DFT results

At the r2SCAN+rVV10 level, the (0001) surface of TeS2 (R-3m) shows a surface formation energy of 0.15 J/m².